Computed values

Task: estimate the MACE-MPA-0 (machine-learned potential) result for Lu2Pb2O7 [Fd-3m].
Answer: volume per atom 13 Å^3/atom